formula; symmetry; case; functional; result
As2Ga3Sb; P63mc, hexagonal; on the lattice of Al3As2Sb; PBEsol; calculated band gap 0.00 eV
RbSTl; R3m, rhombohedral; -; HSE06; volume 35.1 Å³ per atom